A sheet of NbMoTe4 was studied in RPBE, where its density of states within about 0.2 eV of the Fermi energy equals 0.771 states/eV per atom.
SnSiO<sub>4</sub> (space group Cmmm) (strained +2.25% in shear between [001] and [010]) was studied in rev-vdW-DF2, where its average electron effective mass equals 0.24 m_0.
Within LAK, YSc2N3 (space group I4/mmm) (+0.8% biaxial strain in the (001) plane) is found to have an atomic volume of 13 Å³ per atom.
orthorhombic Ba1 Ca1 O6 Zr2 (space group #38) was studied in BLYP, where its average electron effective mass equals 0.86 m_0.
MoWS<sub>2</sub>Se<sub>2</sub> (space group P3m1) (uniaxial strain ε = +1% along [11-20]) was studied in GFN1-xTB (tight binding), where its average electron effective mass equals 0.94 m_0.
In<sub>4</sub>ClBr<sub>3</sub> (space group Cmmm) was studied in HSE06@PBE, where its computed E<sub>g</sub> equals 1.6 eV.
Ru<sub>4</sub>NbMoTi<sub>2</sub> (space group Pmmm) (biaxially strained by -3.6% in the (100) plane, cell otherwise fixed) was studied in PBE, where its mean distance to the closest neighbouring atom equals 2.596 Å, its minimum distance from Nb to its nearest neighbors equals 2.694 Å and its largest Nb–ligand distance in the first coordination shell equals 3.135 Å.
Within PBE, ScMn<sub>2</sub>BiO<sub>6</sub> (space group R3) ((0001)-plane biaxial strain: -2.4%) is found to have a perpendicular strain ε<sub>⊥</sub> along the (0001) normal of 2.878 %.